When the reaction Ru(acac)2(CO)2(g) + 6 (CH3)2NNH2(g) → Ru(s) + 6 CH3NCH2(g) + 6 HCN(g) + 6 CO(g) + 13 H2(g) (acac: acetylacetonate) is calculated with ωB97M(2) with measured sublimation enthalpies (remark: the same calculation in ωB97M-V missed its lab check), the ΔH_rxn(298 K) is 13.61 eV.
When SF6 on Si(111) terminated by one CH3 group per surface Si atom (undissociated, 0.87 molecules/nm²) is calculated with r²SCAN+rVV10, the smallest interatomic distance between non-bonded adsorbate F and surface H atoms is 2.70 Å and the largest Δr(S–F) upon adsorption is 0.002 Å.
We ran r²SCAN+rVV10 on the reaction O-H* + HfCp2Me2 → O-Hf(C5H5)2Me* + CH4 (HfCp2Me2 = bis(cyclopentadienyl)dimethylhafnium) at a full inhibitor layer of bis(dimethylamino)dimethylsilane (bound by SiMe2(NMe2)2 + H* → SiC4H12N* + C2H7N; 1.7 per nm²) on a-HfO2 with an OH site density of 6.7 sites/nm² (surface cell area 1.19 nm²) (remark: one patch of a glass that a learned potential made) and found that its reacting H-C distance at the transition state is 1.57 Å, its reacting Hf-O distance at the transition state is 2.24 Å, its reacting O-H distance at the transition state is 1.04 Å and its reacting Hf-C distance at the transition state is 2.65 Å.
When the reaction N-H* + Ru(tmm)(CO)3 → N-Ru(CO)3(tmm·H)* (Ru(tmm)(CO)3 = tricarbonyl(trimethylenemethane)ruthenium) at a full inhibitor layer of pivalic acid (bound by tBuCOOH + NH2* → C5H9O2* + NH3; 3.4 per nm²), less one molecule per cell, on a-Si3N4 slab terminated by NH2 (4.3 nm⁻²) and NH (4.3 nm⁻²) (surface cell area 1.16 nm², p = 10 Pa) is calculated with transition-state theory on r²SCAN+rVV10 (remark: not checked against measurements; from a constrained structure, not a true saddle; its edge-sharing tetrahedra may be unusually reactive; one patch of a glass that a learned potential made; the product can fall back, so it assumes a further step that takes 1 s; the slab has a lower form; with estimated vibrations), the log10 of the net turnover frequency in s⁻¹ at 150 °C, neglecting competing reactions is -26.7, the log10 of the net turnover frequency in s⁻¹ at 250 °C, neglecting competing reactions is -24.2 and the log10 of the net turnover frequency in s⁻¹ at 350 °C, neglecting competing reactions is -22.4.